Computed values

iridium monosilicide (space group Pnma), freestanding NW (wire axis ∥ [100], D = 0.95 nm), 28 atoms per repeat, as Ir14Si14
functional: PBEsol on rescaled r2SCAN geometries
remark: this method missed its lab check on elements' work functions
work function: 4.99 eV

C6H6 adlayer/β-Mo2N(001) (Mo/N-terminated), 1.62 nm² cell
functional: rev-vdW-DF2
remark: at best metastable in rev-vdW-DF2; a forced packing, past saturation
work function (3.1 per nm²): 3.46 eV
mean Bader charge per adsorbate (3.1 per nm²): -0.65 e
work function (3.7 per nm²): 3.54 eV
mean Bader charge per adsorbate (3.7 per nm²): -0.46 e

CO(ads) on Mo(321), 1.11 nm² cell
functional: rev-vdW-DF2
remark: the surface itself rearranges; at best metastable in rev-vdW-DF2; a forced packing, past saturation; may be far too high, as forms that rebuild the surface were set aside
work function (19.8 per nm²): 6.21 eV
mean Bader charge per adsorbate (19.8 per nm²): -0.50 e

bare Al(100) following fluorine adsorption, 18.9 × 10¹⁴ cm⁻² F added, 1.27 nm² cell
functional: RPBE//r2SCAN+rVV10
remark: a rebuilt layer, which a real surface needn't reach; r2SCAN+rVV10 missed its lab check on level shifts
work function: 4.61 eV
change in work function from the unmodified surface: 0.37 eV

NH overlayer on δ-Ni2Si(100) with Ni termination (Miller indices for b < a < c), 1.05 nm² cell
functional: rev-vdW-DF2
work function (7.6 per nm²): 3.93 eV
mean Bader charge per adsorbate (7.6 per nm²): -1.15 e

Si-terminated TiSi(210) (unit cell with b < c < a) with an adsorbed layer of SiH, 0.97 nm² cell
functional: rev-vdW-DF2
work function (8.2 per nm²): 4.60 eV
mean Bader charge per adsorbate (8.2 per nm²): -0.21 e
work function (10.3 per nm²): 4.50 eV
mean Bader charge per adsorbate (10.3 per nm²): -0.20 e
work function (12.3 per nm²): 4.56 eV
mean Bader charge per adsorbate (12.3 per nm²): -0.20 e

Ir(111), with a quarter layer of O in fcc hollows (2×2), 1.02 nm² cell
functional: RPBE//r2SCAN+rVV10
work function: 5.43 eV

pseudomorphic Os/Ni(100), 2 monolayers
functional: r2SCAN+rVV10
work function: 5.50 eV
shortest distance from the first layer to substrate Ni: 2.58 Å
Bader charge per atom of the first layer: 0.02 e
magnitude of the top layer's Hirshfeld spin moment per atom: 0.05 μB
top layer's d-band centre relative to the Fermi level: -2.16 eV

an adlayer of atomic P on Ru/Si-terminated CsCl-type RuSi(110), 0.97 nm² cell
functional: rev-vdW-DF2
work function (16.5 per nm²): 4.75 eV
mean Bader charge per adsorbate (16.5 per nm²): -0.13 e

pseudomorphic Ir/Al(100), 2 monolayers
functional: r2SCAN+rVV10
work function: 5.89 eV
shortest distance from the first layer to substrate Al: 2.61 Å
magnitude of the top layer's Hirshfeld spin moment per atom: 0.00 μB
top layer's d-band centre relative to the Fermi level: -1.91 eV

F adlayer on the Si-terminated Mo3Si(110) surface, 1.35 nm² cell
functional: rev-vdW-DF2
remark: the surface itself rearranges
work function (8.9 per nm²): 6.55 eV
mean Bader charge per adsorbate (8.9 per nm²): -0.82 e
work function (11.8 per nm²): 6.38 eV
mean Bader charge per adsorbate (11.8 per nm²): -0.82 e
work function (14.8 per nm²): 6.29 eV
mean Bader charge per adsorbate (14.8 per nm²): -0.83 e

bare Cu(111) following hydrogen adsorption, 4.6 × 10¹⁴ cm⁻² H added, 0.66 nm² cell
functional: r2SCAN+rVV10
remark: this method missed its lab check on level shifts
work function: 4.93 eV
change in work function from the unmodified surface: -0.02 eV

one Zn atom on free-standing graphene with a divacancy whose 4 rim atoms are each terminated by one H, where it lands, in a periodic sheet of 74 atoms
functional: r2SCAN+rVV10
work function (on the atom's side): 4.32 eV

pseudomorphic Rh on Ta(110), 2 monolayers
functional: r2SCAN+rVV10
work function: 5.00 eV
shortest distance from the first layer to substrate Ta: 2.61 Å
Bader charge per atom of the first layer: -0.45 e
magnitude of the top layer's Hirshfeld spin moment per atom: 1.28 μB
top layer's d-band centre relative to the Fermi level: -1.59 eV

pseudomorphic Au/Rh(111), 3 monolayers
functional: r2SCAN+rVV10
remark: the slab's magnetism may be an artefact
work function: 5.53 eV
shortest distance from the first layer to substrate Rh: 2.87 Å
Bader charge per atom of the first layer: -0.04 e
magnitude of the top layer's Hirshfeld spin moment per atom: 0.00 μB
top layer's d-band centre relative to the Fermi level: -3.85 eV

adlayer of iPr-amd on Ni/Si-terminated NiSi(010) (axes b < a < c), 1.73 nm² cell, iPr-amd: N,N'-diisopropylacetamidinate
functional: rev-vdW-DF2
remark: a forced packing, past saturation
work function (2.3 per nm²): 2.76 eV
mean Bader charge per adsorbate (2.3 per nm²): -0.96 e

AlCl-covered Al-terminated Al3Ta(110), 1.4 nm² cell
functional: rev-vdW-DF2
remark: lies above a mixture of thinner and denser layers in rev-vdW-DF2
work function (2.9 per nm²): 4.84 eV
mean Bader charge per adsorbate (2.9 per nm²): -0.29 e

CH-covered Si-terminated TaSi2(10-12), 1.53 nm² cell
functional: rev-vdW-DF2
remark: the surface itself rearranges
work function (7.9 per nm²): 4.08 eV
mean Bader charge per adsorbate (7.9 per nm²): -1.59 e
work function (9.8 per nm²): 4.03 eV
mean Bader charge per adsorbate (9.8 per nm²): -1.66 e
work function (10.5 per nm²): 4.08 eV
mean Bader charge per adsorbate (10.5 per nm²): -1.69 e

single Ir atom on unsupported graphene with a 5-7-7-5 Stone-Wales defect, where it lands, in a periodic sheet of 72 atoms
functional: r2SCAN+rVV10
remark: the atom heals the defect
work function (on the atom's side): 4.34 eV

rearranged form of bare C54-TiSi2(001), after adsorbing 5.1 H per nm², 1.57 nm² cell
functional: RPBE//r2SCAN+rVV10
work function: 4.40 eV
change in work function from the unmodified surface: 0.10 eV

Rh (space group Fm-3m), free-standing 1.76 nm thick (111) film, 8 atomic layers, with 8 F atoms/nm² adsorbed in an ordered layer on the top face
functional: PBEsol on rescaled r2SCAN geometries
remark: this method missed its lab check on elements' work functions
work function (mean of the top and bottom faces): 5.96 eV

W (space group Im-3m), free-standing 0.9 nm thick (110) film, 4 atomic layers
functional: r2SCAN meta-GGA
remark: this method missed its lab check on elements' work functions
work function: 4.86 eV

cobalt monosilicide (space group P213), freestanding NW (wire axis ∥ [110], D = 0.55 nm), 14 atoms per repeat, as Co7Si7
functional: r2SCAN meta-GGA
remark: this method missed its lab check on elements' work functions; partly reconstructed from the ideal cut; magnetic here, unlike the bulk, perhaps spuriously; counted from a Fermi level inside its gap
work function: 4.61 eV

I-covered CoSi2(110) surface with Co/Si termination (atomic I adlayer), 1.21 nm² cell
functional: rev-vdW-DF2
work function (5.8 per nm²): 4.82 eV
mean Bader charge per adsorbate (5.8 per nm²): -0.27 e
work function (6.6 per nm²): 4.88 eV
mean Bader charge per adsorbate (6.6 per nm²): -0.26 e
work function (7.4 per nm²): 4.86 eV
mean Bader charge per adsorbate (7.4 per nm²): -0.26 e